Calculated properties

orthorhombic Y2FeC (Immm), AFM stacking of FM (110) layers by GGA-PBEsol => reflectance at 589 nm 43.19 %, refractive index at 589 nm 2.198, extinction coefficient κ (λ = 589 nm) 2.291, refractive index at 193 nm 1.450, extinction coefficient κ (λ = 193 nm) 1.430